Crystal	Space group	System	Method	Remark	Result
SiC	P63mc	Ga on Si's site at the threading edge (a-type) dislocation, 4H polytype, Burgers vector 1/3⟨11-20⟩, line along [0001], glide plane (1-100), lowest core structure found, one defect per 10.1 Å of line	HSE06 on r2SCAN geometries	not checked against measurements	most stable charge state (at the core, Fermi level at mid-gap) -1 e; most stable charge state (in the bulk, Fermi level at mid-gap) -1 e; transition level above the bulk valence band (0/-1, at the core) 1.37 eV; transition level above the bulk valence band (0/-1, in the bulk) 0.17 eV
initially bare α-MoO3(010), after replacing 3.1 O per nm² by S	-	1.29 nm² cell	r2SCAN+rVV10	from a provisional projection; the slab may be too thin	mean ICOHP of the intact back bonds to O before the modification (surface Mo bonded to 1 S of the added atoms) -5.58 eV; mean ICOHP of the intact back bonds to O after the modification (surface Mo bonded to 1 S of the added atoms) -5.67 eV
clean (100) facet of the cubic polymorph of TaN (distorted structure)	-	surface Ta atom (bonded to 5 N, and to N of the adsorbate; 0.5 Å below the adsorbate-free surface's top heavy atom; one of 2 alike) beside intact adsorbed Ta(NMe2)5, coverage 0.65 per nm²	PBEsol ΔSCF on r2SCAN+rVV10 geometries	its lab check passed, but had no case like this; the thin slab distorts; the surface is metastable, as it has a lower form; partly dissociated, with a bond stretched by over 18%; the slab is probably too thin, so it may be 0.4 eV off	core-level Ta 4f7/2 binding-energy shift (relative to the substrate's own line) -0.20 eV
amorphous In-Ga oxide (In:Ga = 1:5)	-	O atom (bonded to 3 Ga at 1.85 to 1.90 Å), defect-free, quenched sample 5	HSE06 on r2SCAN geometries	such values missed their lab check; a learned potential made the glass	quadrupole coupling C_Q of ¹⁷O 4.35 MHz